DFT results

crystal & space group & case & theory & remark & formation energy [eV] \\
\hline
Y-Pd-Tl compound YPdTl & P31m & neutral vacancy on the palladium sublattice (next to 3 Tl and 6 Y), 27-atom cell, from the pure elements & r²SCAN+SOC & doubtful: it includes the strain energy of another functional's geometry & 1.82 \\